DFT results

a-Al2O3 on a-Si3N4, Si atom (bonded to 4 N at 1.71 to 1.77 Å; 1.3 Å into the amorphous Si3N4 from the interface) in a stack by HSE06 ΔSCF (remark: atoms' shifts narrowly missed their lab check; one small model of the interface; the frozen core made Si's shifts 12% too large in test molecules) -> core-level Si 2p binding-energy shift (relative to the mean line inside the amorphous Si3N4) -0.07 eV
adsorbed CH3CH2CH2 on Al/Sc-terminated Al3Sc(111) by r2SCAN+rVV10//rev-vdW-DF2 (remark: the same calculation in rev-vdW-DF2 missed its lab check) -> formation energy (against CH4(g) and H2(g)) 1.63 eV